| Compound | Space group | System | Method | Calculated band gap [eV] |
|---|---|---|---|---|
| BaAgAsTe3 | P2_1/m, #11 | (110) face, 3.9-Å-thick slab | TM | 1.22 |
| ordered HgS0.5Se0.5 | I-42d, #122 | - | r2SCAN+rVV10 | 0.00 |
| BaSrPd2P2 | P-3m1 | - | mBEEF | 0.00 |
| K2TlPO4 | I-42m | - | MN12-SX | 4.55 |
| SnSi2GeSe8 | C2 | - | DFT (r2SCAN) | 1.96 |
| ScNiSn | P-62m, #189 | (10-10) face, 6.2-Å-thick slab | DFT (PBEsol) | 0.00 |
| Zr4AuIn3 | P4/mmm | (110) surface, 8.8 Å film | DFT (PBEsol) | 0.00 |
| TiNb2Ru6Al3 | Immm | (001) surface, 6.5 Å film | hybrid DFT (HSE06) | 0.00 |
| MgCu2GeS3Se | Cm, #8 | - | DFT (r2SCAN) | 0.97 |
| La2Y3 | R-3m, #166 | (10-11) face, 9.3-Å-thick slab | DFT (PBEsol) | 0.00 |
| MgGa2O4 | R3m, #160 | - | hybrid DFT (HSE06) | 4.37 |
| CeNi2P2 | I4/mmm, #139 | (100) face, 5.8-Å-thick slab | PBEsol+SOC | 0.00 |